Calculated properties

Formula & Space group & Method & Result \\
\hline
Li4SeO5 & C2/c & r²SCAN & field gradient Vzz (Se) -2.69 ×10²¹ V/m²; field gradient's asymmetry (Se) 0.37 \\
CuIn2AsS2 & I-4m2 & r²SCAN & field gradient Vzz (Cu) 1.01 ×10²¹ V/m²; field gradient's asymmetry (Cu) 0.00; quadrupole coupling size (Cu) 5.39 MHz; highest NQR line (Cu) 2.69 MHz; field gradient Vzz (In) 3.13 ×10²¹ V/m²; field gradient's asymmetry (In) 0.94 \\